r2SCAN run on IrCu2Zn (C2/m), (130) surface finished: surface energy = 1.82 J m⁻²